Q: What does rev-vdW-DF2 give for an Y monomer on bare InP(110) (remark: the same calculation in r2SCAN+rVV10 missed its lab check on metal adatoms; the adatom is metastable, as it's lower once it enters or rearranges the surface; it lies within the top layers, so is no ordinary adatom)?
A: The adatom binding energy relative to the free atom (negative = bound) is -4.689 eV.

Task: estimate the HSE06 on r2SCAN geometries result for an H atom (neighbours In at 1.80 Å (which has 4 O), Zn at 2.13 Å (4 O); nearest O at 2.49 and 2.62 Å) at an O vacancy with one H 2.4 Å away (charge 0; as H on metal; the missing O was bonded to 2 In, 1 Ga and 1 Zn; the metals nearest to the vacant site are In at 2.0 Å, In at 2.1 Å, Ga at 2.2 Å, Zn at 2.5 Å and Zn at 3.6 Å) in amorphous indium gallium zinc oxide with an atomic ratio of In:Ga:Zn = 1:3:2 (remark: a learned potential made the glass; this form is never the stable one in HSE06).
Answer: s contribution to the local spin moment in the PAW sphere 0.006 electrons

Q: What does r2SCAN-D4/SMD//B3LYP-D4 give for In–O bond cleavage in In(OH)2(H2O)-OIn(OH)2(H2O) (a cluster model of In2O3) by NH3 in aqueous solution (3 additional explicit H₂O, etchant at 1 mol L⁻¹, path starting with binding of the new group at the metal center) (remark: this method missed its lab check; includes the metal's uptake of water; the metal may hold too few waters; forms with a further bridge, which can be much lower, were left out)?
A: The Gibbs free energy of the reactant complex relative to the separated reactants at 25 °C is -56.6 kJ/mol.

Q: What does HSE06 give for B on C's site next to Sn on C's site in C (Fd-3m) (charge 0, spin 1/2, about C3v symmetry)?
A: The combined contribution of all boron atoms to the net spin magnetisation is 0.36 electrons, the combined contribution of all carbon atoms to the net spin magnetisation is 0.48 electrons and the combined contribution of all tin atoms to the net spin magnetisation is 0.16 electrons.

Q: What does HSE06 give for Hf_{Al}-V_{Al} in sapphire (aluminum oxide) (minimum-energy configuration at every charge state) (remark: not checked against measurements)?
A: The defect relaxation volume for q = 0 is 13.0 Å³.

Q: What does HSE06 on r2SCAN+rVV10 geometries give for Na and B co-doped wurtzite ZnO (16.7% and 16.7% of cation sites, respectively) (zero pressure, single Zn32Na8B8O48 SQS realization, uniform (no nucleation or domain walls) switching through the layered hexagonal structure) (remark: not checked against measurements)?
A: The transition-state energy for polarization switching, relative to the initial polar state is 157.2 meV per formula unit.

Task: estimate the PBEsol result for the band of the torsion of OH bonded to Hf (mixed with the bend of OH bonded to Hf and Si; one mode per cell) at the reacting site after the step O-HfCl2(OH)* + H2O → O-HfCl(OH)2* + HCl (earlier: HfCl4 binds at O-H and loses Cl as HCl, then H2O replaces the grafted group's Cl with OH, releasing HCl) on low-cristobalite SiO2(101) (single-silanol coverage: 4.9 nm⁻²) (in-plane cell area of 1.6 nm²) (remark: such values missed their lab check in r2SCAN+rVV10; the product may have lower forms; less sure, as it couples to atoms that were held).
Answer: harmonic normal-mode frequency 470 1/cm

Task: estimate the r2SCAN ΔSCF on r2SCAN+rVV10 geometries result for a surface Al atom (bonded to 3 N, and to N of the adsorbate; level with the adsorbate-free surface's top heavy atom) beside intact adsorbed Hf(NEtMe)4 on clean (10-10) surface of AlN (coverage = 0.59/nm2) (remark: its lab check passed, but had no case like this; partly dissociated, with a bond stretched by over 18%; at best metastable, as a reacted form is lower).
Answer: Al 2p3/2 BE shift from the substrate signal 0.51 eV, initial-state contribution to the Al 2p3/2 core-level shift relative to the substrate peak 0.48 eV and final-state contribution to the Al 2p3/2 core-level shift relative to the substrate peak 0.03 eV